DFT results

[rev-vdW-DF2] benzaldehyde adsorbed on Mo(110), with half a layer of O in threefold hollows (2×1), coverage 0.89 per nm², intact: length of the shortest adsorbate-to-surface O-Mo bond = 2.10 angstrom